Computed values

According to r2SCAN+DMFT at 600 K with a fixed double counting, paramagnetic, with an assumed rate for phonons, Mn₄Fe₂Ga₃ in P3̄m1 has a ρ (paramagnetic, DMFT, T = 600 K) of 191 μΩ·cm and a DMFT thermopower in the paramagnetic state at 600 K of -3 μV/K.

At the DFT-HSE06 level, ZnBe₃Te₄ in I4̄2m (temperature: 300) shows a HSE06 κph(300 K) along the crystallographic c axis from the Peierls–Boltzmann equation of 21.43 W/m·K.

At the DFT-r2SCAN level, a (001)-oriented surface of Zr₃TiO₈ in P1 shows a surface formation energy of 1.2 J m-2.

According to DFT-r2SCAN, Sr₃Ru₂O₉ in P1̄ has a calculated density of 5.04 g/cc, a formation energy with respect to competing phases of 15 meV per atom and a cohesive energy per atom of 5.12 eV atom⁻¹.